Calculated properties

HSE06 gives TaVO₅ (P1̄) (remark: doubtful: it includes the strain energy of another functional's geometry) a ΔE_mix vs. C2/c Ta₂O₅ and C2/c V₂O₅ of 22.79 meV/atom.